Calculated properties

formula	symmetry	case	theory	remark	result
MgO	Fm-3m	Na on Mg's site next to a vacancy of Mg, charge +1, spin 2, about C2v symmetry, nucleus: O with 5 Mg at 2.12 to 2.23 Å, 2.91 Å from the atom with the most spin, mean of 2 alike	HSE06	-	isotropic ¹⁷O hyperfine constant A_iso -11.2 MHz; uniaxial hyperfine constant b of the oxygen-17 nucleus (A∥ = a + 2b) -28.0 MHz; nuclear quadrupole coupling constant of ¹⁷O -14.1 MHz; electric field gradient asymmetry parameter 0.03; spin density integrated over the atom's Voronoi cell 0.758 electrons; s-projected spin magnetization within the atom's PAW sphere 0.011 electrons
the aqueous reaction SiH2(CH3)2 + HF → SiHF(CH3)2 + H2	-	undissociated molecules at 1 mol/L in pure water, no explicit solvent	ωB97M-V/C-PCM//B3LYP-D4	checked against only a few measurements	ΔG at 25 °C -117.6 kJ/mol
reaction Ir(C2H4)2(acac)* → Ir(CH3C(O)CC(CH3)O)(C2H4)2* + H* on Ir(211) precovered with 4.4 Al per nm²	-	1.82 nm² cell, acac: acetylacetonate	RPBE//rev-vdW-DF2	the barrier may be far too high, as the path may not begin at the reactant's lowest pose; the clean surface's value is doubtful	coverage-induced shift of the transition-state energy from its clean-surface value, both relative to the gas phase -0.88 eV
amorphous In-Zn oxide (In:Zn = 1:1)	-	O atom (neighbours Zn at 1.92 Å (which has 4 O), Zn at 2.07 Å (4 O), In at 2.11 Å (5 O), In at 2.43 Å (5 O); 2.37 Å from the defect) at interstitial H (charge -1; as H on metal; nearest metals In at 1.8 Å, In at 1.9 Å, Zn at 2.9 Å, Zn at 3.0 Å and Zn at 3.2 Å)	LAK on r²SCAN geometries	such values missed their lab check; a learned potential made the glass; usually not the lowest form at this charge	¹⁷O quadrupolar coupling constant C_Q 4.83 MHz; quadrupolar asymmetry parameter ηQ 0.69